With GGA-PBEsol, we obtain for orthorhombic NbRh(001) surface (Pmma) (9.6 Å film) a workfunction of 4.46 eV. With BEEF-vdW, we obtain for a (101) slab of Mg2Y3Sc (about 14 Å thick ({301} on the underlying tetragonal axes), with In for the outermost Mg) a workfunction of 3.64 eV. With DFT-LDA, we obtain for the (100) surface of BaZn3Ga (I4mm) (6.7 Å film) a workfunction of 3.45 eV. Calculations on tetragonal IrRh2Zn(100) surface (I4/mmm) (5.7 Å film) with r²SCAN yield a workfunction of 5.16 eV. Calculations on the (101) surface of NbPd (P4/mmm) (13.8 Å film) with HSE yield a workfunction of 4.56 eV. Calculations on orthorhombic VCoNi2Si5(100) surface (Imm2) (7.6 Å film) with HISS yield a workfunction of 4.52 eV. With HISS, we obtain for orthorhombic HfCoGe(001) surface (Pnma) (3.6 Å film) a workfunction of 3.68 eV. Calculations on tetragonal SrScP(100) surface (P4/nmm) (22.9 Å film) with r²SCAN yield a workfunction of 3.15 eV. With GGA-PBEsol, we obtain for the (0001) surface of Sc4RhNi2 (R-3m) (7.2 Å film) a workfunction of 2.65 eV. Calculations on tetragonal HfTiNb2Ge2(100) surface (I4mm) (7.6 Å film) with r²SCAN yield a workfunction of 4.02 eV. Calculations on a (001) slab of Pd2AuCu2 (about 9 Å thick ({110} on the underlying tetragonal axes), with Zn for the outermost Pd) with GGA-PBEsol yield a workfunction of 4.23 eV. Calculations on the (110) surface of MnAgAl2 (P4/mmm) (9.8 Å film) with GGA-PBEsol yield a workfunction of 4.68 eV. Calculations on cubic ScRhPtZn(110) surface (F-43m) (4.4 Å film) with vdW-DF2 yield a workfunction of 4.32 eV. Calculations on a (110) film of SrCa4Mg (about 8 Å thick (on the ordered crystal's own axes), with Ba for the outermost Ca) with r²SCAN yield a workfunction of 2.50 eV. With r²SCAN, we obtain for hexagonal HfV2B6(10-10) surface (P6/mmm) (13.7 Å film) a workfunction of 5.33 eV. Calculations on tetragonal BaRh4Sn6(001) surface (I-42m) (14.4 Å film) with vdW-DF3-opt2 yield a workfunction of 4.31 eV. With r²SCAN, we obtain for the (110) surface of Ta5W4Pt (P4/mmm) (9.1 Å film) a workfunction of 4.77 eV. With r²SCAN+SOC, we obtain for orthorhombic UTcC2(001) surface (Pnma) (5.5 Å film) a workfunction of 4.82 eV. With optB88-vdW, we obtain for the (111) surface of TiRh3 (Pm-3m) (11.0 Å film) a workfunction of 4.62 eV. With HSE, we obtain for tetragonal Mg4AgGa5(101) surface (P4/mmm) (6.0 Å film) (remark: doubtful: the cells may differ in a second way, such as a distortion that only some of them made, so their differences needn't come from the stated change) a workfunction of 4.05 eV. With GGA-PBEsol, we obtain for tetragonal Ti2W(110) surface (I4/mmm) (13.5 Å film) a workfunction of 4.64 eV. Calculations on tetragonal TiTaSb(100) surface (I4/mmm) (4.0 Å film) with HSE yield a workfunction of 4.15 eV. Calculations on tetragonal TiRuPtAl(110) surface (P4mm) (11.1 Å film) with DFT-LDA yield a workfunction of 4.78 eV. With HSE, we obtain for orthorhombic AgPSe(100) surface (Pnma) (18.4 Å film) a workfunction of 4.56 eV.